formula, case, functional, remark, transition level above valence band of amorphous ZrO2 (+1/0) [eV]
H_i near the a-ZrO₂/a-Al₂O₃ interface, "amorphous Al₂O₃ layer, 0.6 Å away from interface 1, bonded to 1 oxygen when the charge is +1 and to 2 zirconium when it is -1", HISS, one site in one model; one charge is only metastable; the same calculation in HSE06 missed its lab check, 6.06